{"compound": "CdBe4Te5", "space_group": "Cmc21", "system": "(110) surface plane", "method": "r²SCAN+rVV10", "E_surf [J/m^2]": 0.48}
{"compound": "Ge11RuSi12O48", "space_group": "C2", "system": "(110) surface plane", "method": "r2SCAN", "remark": "may be polar", "E_surf [J/m^2]": 1.21}
{"compound": "As23Te2S24Br23", "space_group": "P1", "system": "(20-1) surface", "method": "r²SCAN+rVV10", "E_surf [J/m^2]": 0.22}
{"compound": "ordered In0.8Ga0.2As", "space_group": "I-4", "system": "(312) surface plane", "method": "r²SCAN+rVV10", "E_surf [J/m^2]": 0.72}
{"compound": "LiGaSe2", "space_group": "P-4m2", "system": "(001) surface", "method": "r²SCAN+rVV10", "remark": "may be polar", "E_surf [J/m^2]": 1.21}
{"compound": "Ag2SiTeO6", "space_group": "R3", "system": "(2-1-16) surface plane", "method": "r²SCAN+rVV10", "E_surf [J/m^2]": 0.94}
{"compound": "Ba2YF7", "space_group": "C2/c", "system": "(11-1) surface", "method": "r2SCAN", "E_surf [J/m^2]": 0.46}
{"compound": "Ti3V2Re4Pd", "space_group": "P4/mmm", "system": "(102) surface plane", "method": "r2SCAN", "E_surf [J/m^2]": 3.03}
{"compound": "Co9Ga8Sb2", "space_group": "P-1", "system": "(-212) surface plane", "method": "r2SCAN", "E_surf [J/m^2]": 1.08}
{"compound": "ZrCoBi", "space_group": "F-43m", "system": "(100) surface, no spin", "method": "r2SCAN", "remark": "may be polar", "E_surf [J/m^2]": 1.88}
{"compound": "Pt2In2O7", "space_group": "Fd-3m", "system": "(331) surface", "method": "r2SCAN", "remark": "may be polar", "E_surf [J/m^2]": 1.98}
{"compound": "Tm2Rh3Ge", "space_group": "R-3m", "system": "(21-31) surface plane", "method": "r2SCAN", "E_surf [J/m^2]": 1.75}